Computed values

AlH₃* + CuI* -> AlH₃I* + Cu* on Al-terminated θ-CuAl₂ (001)
functional: harmonic transition-state theory on RPBE//rev-vdW-DF2
log10 of the forward reaction rate per site in s⁻¹ at unit coverages and 200 °C: 6.6
log10 of the forward reaction rate per site in s⁻¹ at unit coverages and 300 °C: 7.7
log10 of the forward reaction rate per site in s⁻¹ at unit coverages and 400 °C: 8.5

surface decomposition of CH₃NH* to CH₂NH* + H* on the Si termination of NbSi₂(101̄2)
functional: harmonic transition-state theory on optB88-vdW//rev-vdW-DF2
remark: the same calculation in rev-vdW-DF2 missed its lab check on barriers
decadic logarithm of the forward rate coefficient in s⁻¹ at 200 °C: -1.1
decadic logarithm of the forward rate coefficient in s⁻¹ at 300 °C: 1.3
decadic logarithm of the forward rate coefficient in s⁻¹ at 400 °C: 3.0
log10 of the reverse rate constant in s⁻¹ at 300 °C, per site at unit coverages: 5.2

reaction Mo(acac)* + O* → Mo* + CH3C(O)2CHC(CH3)O* on Mo(321), acac: acetylacetonate
functional: harmonic transition-state theory on r2SCAN+rVV10//rev-vdW-DF2
remark: the same calculation in rev-vdW-DF2 missed its lab check on barriers; the barrier may be too low, as DFT didn't follow the whole path
log10 of the forward reaction rate per site in s⁻¹ at unit coverages and 200 °C: -19.1
log10 of the forward reaction rate per site in s⁻¹ at unit coverages and 300 °C: -13.5
log10 of the forward reaction rate per site in s⁻¹ at unit coverages and 400 °C: -9.6
log10 of the reverse rate constant in s⁻¹ at 300 °C, per site at unit coverages: 0.0

reaction Ti(N(CH3)2)2* → Ti(N(CH3)2)* + N(CH3)2* on Si/Ti-terminated C54-TiSi2(131) (axes a < b < c)
functional: harmonic transition-state theory on optB88-vdW//rev-vdW-DF2
remark: the same calculation in rev-vdW-DF2 missed its lab check on barriers
decadic logarithm of the forward rate coefficient in s⁻¹ at 200 °C: -4.8
decadic logarithm of the forward rate coefficient in s⁻¹ at 300 °C: -1.7
decadic logarithm of the forward rate coefficient in s⁻¹ at 400 °C: 0.5
log10 of the reverse rate constant in s⁻¹ at 300 °C, per site at unit coverages: 6.8

step in which adsorbed CH₃NC(CH₃)NC and adsorbed O react to give adsorbed CH₂NC(CH₃)NC and adsorbed OH on Ni(111)
functional: harmonic transition-state theory on rev-vdW-DF2
remark: this method missed its lab check on barriers
log10 of the forward reaction rate per site in s⁻¹ at unit coverages and 200 °C: 0.8
log10 of the forward reaction rate per site in s⁻¹ at unit coverages and 300 °C: 2.8
log10 of the forward reaction rate per site in s⁻¹ at unit coverages and 400 °C: 4.2
log10 of the reverse rate constant in s⁻¹ at 300 °C, per site at unit coverages: 5.0

reaction Mo((CH3)3CN)(NH3)* → Mo((CH3)3CNH)(NH2)* on Mo/N-terminated β-Mo2N(001)
functional: harmonic transition-state theory on RPBE//rev-vdW-DF2
decadic logarithm of the forward rate coefficient in s⁻¹ at 200 °C: 0.4
decadic logarithm of the forward rate coefficient in s⁻¹ at 300 °C: 2.5
decadic logarithm of the forward rate coefficient in s⁻¹ at 400 °C: 4.0

surface reaction N₂O_ads → N₂_ads + O_ads on single-crystal Rh(111)
functional: harmonic transition-state theory on optB88-vdW//rev-vdW-DF2
remark: the same calculation in rev-vdW-DF2 missed its lab check on barriers
decadic logarithm of the forward rate coefficient in s⁻¹ at 200 °C: 12.8
decadic logarithm of the forward rate coefficient in s⁻¹ at 300 °C: 13.0
decadic logarithm of the forward rate coefficient in s⁻¹ at 400 °C: 13.1
log10 of the reverse rate constant in s⁻¹ at 300 °C, per site at unit coverages: -10.9
log10 γ at 300 °C, γ = reaction probability per gas-surface collision: 0.0

the reaction CNC(CH3)NCO* → CH3C(N)NC* + CO* on Ir(111)
functional: harmonic transition-state theory on rev-vdW-DF2
remark: this method missed its lab check on barriers
decadic logarithm of the forward rate coefficient in s⁻¹ at 200 °C: 7.1
decadic logarithm of the forward rate coefficient in s⁻¹ at 300 °C: 8.3
decadic logarithm of the forward rate coefficient in s⁻¹ at 400 °C: 9.2
log10 of the reverse rate constant in s⁻¹ at 300 °C, per site at unit coverages: 4.1

bond scission in CH₂OH* to give CH₂* and OH* on NiSi(010) with a mixed Ni–Si termination (axis convention b < a < c)
functional: harmonic transition-state theory on optB88-vdW//rev-vdW-DF2
remark: the same calculation in rev-vdW-DF2 missed its lab check on barriers
decadic logarithm of the forward rate coefficient in s⁻¹ at 200 °C: 9.7
decadic logarithm of the forward rate coefficient in s⁻¹ at 300 °C: 10.4
decadic logarithm of the forward rate coefficient in s⁻¹ at 400 °C: 10.9
log10 of the reverse rate constant in s⁻¹ at 300 °C, per site at unit coverages: -3.1

surface reaction CH₃C(C)CH_ads → CH₃C(C)C_ads + H_ads on single-crystal Ru(0001)
functional: harmonic transition-state theory on rev-vdW-DF2
remark: this method missed its lab check on barriers
decadic logarithm of the forward rate coefficient in s⁻¹ at 200 °C: 7.6
decadic logarithm of the forward rate coefficient in s⁻¹ at 300 °C: 8.6
decadic logarithm of the forward rate coefficient in s⁻¹ at 400 °C: 9.3
log10 of the reverse rate constant in s⁻¹ at 300 °C, per site at unit coverages: 8.3

reaction Ni(tmeda)Cl2* → Ni(CH3N(CH3)CH2CHN(CH3)CH3)Cl2* + H* on Si-terminated NiSi2(111), tmeda: tetramethylethylenediamine
functional: harmonic transition-state theory on RPBE//rev-vdW-DF2
remark: may be bound too weakly, as this method favours another spin; a much lower path may exist; it probably has a faster way to split
decadic logarithm of the forward rate coefficient in s⁻¹ at 200 °C: -8.5
decadic logarithm of the forward rate coefficient in s⁻¹ at 300 °C: -4.6
decadic logarithm of the forward rate coefficient in s⁻¹ at 400 °C: -1.8
log10 of the reverse rate constant in s⁻¹ at 300 °C, per site at unit coverages: 5.2
log10 γ at 300 °C, γ = reaction probability per gas-surface collision: -20.0

C₂H₅(a) → CH₃(a) + CH₂(a), CoAl(110), Al/Co termination
functional: harmonic transition-state theory on r2SCAN+rVV10//rev-vdW-DF2
remark: the same calculation in rev-vdW-DF2 missed its lab check on barriers; the slab's lower magnetic state isn't used
decadic logarithm of the forward rate coefficient in s⁻¹ at 200 °C: 0.4
decadic logarithm of the forward rate coefficient in s⁻¹ at 300 °C: 2.6
decadic logarithm of the forward rate coefficient in s⁻¹ at 400 °C: 4.1
log10 of the reverse rate constant in s⁻¹ at 300 °C, per site at unit coverages: -0.5

MoO₂I* dissociation to MoO₂* + I* over the hexagonal MoSi₂(101̄1) surface with Si termination
functional: harmonic transition-state theory on optB88-vdW//rev-vdW-DF2
remark: the same calculation in rev-vdW-DF2 missed its lab check on barriers; the barrier may be too low, as DFT didn't follow the whole path
decadic logarithm of the forward rate coefficient in s⁻¹ at 200 °C: 4.0
decadic logarithm of the forward rate coefficient in s⁻¹ at 300 °C: 5.4
decadic logarithm of the forward rate coefficient in s⁻¹ at 400 °C: 6.5

surface decomposition of Al(CH₃)Br₂* to Al(CH₃)Br* + Br* on the Al termination of Al₃Ta(110)
functional: harmonic transition-state theory on RPBE//rev-vdW-DF2
decadic logarithm of the forward rate coefficient in s⁻¹ at 200 °C: 9.1
decadic logarithm of the forward rate coefficient in s⁻¹ at 300 °C: 9.7
decadic logarithm of the forward rate coefficient in s⁻¹ at 400 °C: 10.1
log10 of the reverse rate constant in s⁻¹ at 300 °C, per site at unit coverages: 11.5
log10 γ at 300 °C, γ = reaction probability per gas-surface collision: 0.0

the reaction MoOI4* → MoI4* + O* on Si-terminated Mo3Si(110)
functional: harmonic transition-state theory on rev-vdW-DF2
remark: this method missed its lab check on barriers
decadic logarithm of the forward rate coefficient in s⁻¹ at 200 °C: 8.6
decadic logarithm of the forward rate coefficient in s⁻¹ at 300 °C: 9.3
decadic logarithm of the forward rate coefficient in s⁻¹ at 400 °C: 9.8
log10 of the reverse rate constant in s⁻¹ at 300 °C, per site at unit coverages: 5.8
log10 γ at 300 °C, γ = reaction probability per gas-surface collision: 0.0

RhCl(CO)₂* + H* → Rh(CO)₂* + HCl* on Si-terminated RhSi(011) (MnP-type, b < a < c)
functional: harmonic transition-state theory on r2SCAN+rVV10//rev-vdW-DF2
remark: the same calculation in rev-vdW-DF2 missed its lab check on barriers
log10 of the forward reaction rate per site in s⁻¹ at unit coverages and 200 °C: -1.2
log10 of the forward reaction rate per site in s⁻¹ at unit coverages and 300 °C: 1.6
log10 of the forward reaction rate per site in s⁻¹ at unit coverages and 400 °C: 3.6
log10 of the reverse rate constant in s⁻¹ at 300 °C, per site at unit coverages: 6.4

the reaction Al(C2H5)3Cl* → Al(C2H5)2Cl* + C2H5* on Al/Ni-terminated NiAl(110)
functional: harmonic transition-state theory on r2SCAN+rVV10//rev-vdW-DF2
remark: the same calculation in rev-vdW-DF2 missed its lab check on barriers
decadic logarithm of the forward rate coefficient in s⁻¹ at 200 °C: 8.2
decadic logarithm of the forward rate coefficient in s⁻¹ at 300 °C: 9.1
decadic logarithm of the forward rate coefficient in s⁻¹ at 400 °C: 9.8
log10 of the reverse rate constant in s⁻¹ at 300 °C, per site at unit coverages: 4.3

Ta(NH)Cl₄* → Ta(NH)Cl₃* + Cl* on the N-terminated ε-TaN(101̄1) surface
functional: harmonic transition-state theory on RPBE//rev-vdW-DF2
remark: a bond is so stretched that an adsorbate may be little more than its pieces; the path may not begin at the reactant's pose
decadic logarithm of the forward rate coefficient in s⁻¹ at 200 °C: 11.5
decadic logarithm of the forward rate coefficient in s⁻¹ at 300 °C: 11.7
decadic logarithm of the forward rate coefficient in s⁻¹ at 400 °C: 11.8

surface reaction CCHCHCO_ads → CCCHCO_ads + H_ads on single-crystal W(110)
functional: harmonic transition-state theory on RPBE//rev-vdW-DF2
decadic logarithm of the forward rate coefficient in s⁻¹ at 200 °C: 2.3
decadic logarithm of the forward rate coefficient in s⁻¹ at 300 °C: 4.2
decadic logarithm of the forward rate coefficient in s⁻¹ at 400 °C: 5.6
log10 of the reverse rate constant in s⁻¹ at 300 °C, per site at unit coverages: 2.7

the reaction COOH* → CO* + OH* on Co/Si-terminated CoSi2(110)
functional: harmonic transition-state theory on optB88-vdW//rev-vdW-DF2
remark: the same calculation in rev-vdW-DF2 missed its lab check on barriers; the saddle is mainly another motion than the bond's breaking
decadic logarithm of the forward rate coefficient in s⁻¹ at 200 °C: 5.6
decadic logarithm of the forward rate coefficient in s⁻¹ at 300 °C: 7.0
decadic logarithm of the forward rate coefficient in s⁻¹ at 400 °C: 8.1
log10 of the reverse rate constant in s⁻¹ at 300 °C, per site at unit coverages: -5.2

CH₃CCHC(a) → CH₂CCHC(a) + H(a) on IrAl(110)-Al/Ir
functional: harmonic transition-state theory on optB88-vdW//rev-vdW-DF2
remark: the same calculation in rev-vdW-DF2 missed its lab check on barriers
decadic logarithm of the forward rate coefficient in s⁻¹ at 200 °C: 5.0
decadic logarithm of the forward rate coefficient in s⁻¹ at 300 °C: 6.1
decadic logarithm of the forward rate coefficient in s⁻¹ at 400 °C: 6.9
log10 of the reverse rate constant in s⁻¹ at 300 °C, per site at unit coverages: 5.1

cleavage of adsorbed CCHCHC into CHCHC* and C* at the γ-TiAl(110) surface terminated by Al atoms
functional: harmonic transition-state theory on optB88-vdW//rev-vdW-DF2
remark: the same calculation in rev-vdW-DF2 missed its lab check on barriers
decadic logarithm of the forward rate coefficient in s⁻¹ at 200 °C: -2.4
decadic logarithm of the forward rate coefficient in s⁻¹ at 300 °C: 0.2
decadic logarithm of the forward rate coefficient in s⁻¹ at 400 °C: 2.1
log10 of the reverse rate constant in s⁻¹ at 300 °C, per site at unit coverages: 4.0

SiH₃SiH₂SiH₂* dissociation to SiH₃SiH₂* + SiH₂* on Mo₅Si₃(110)-Si
functional: harmonic transition-state theory on optB88-vdW//rev-vdW-DF2
remark: the same calculation in rev-vdW-DF2 missed its lab check on barriers; a bond is so stretched that an adsorbate may be little more than its pieces
decadic logarithm of the forward rate coefficient in s⁻¹ at 200 °C: 8.2
decadic logarithm of the forward rate coefficient in s⁻¹ at 300 °C: 9.0
decadic logarithm of the forward rate coefficient in s⁻¹ at 400 °C: 9.6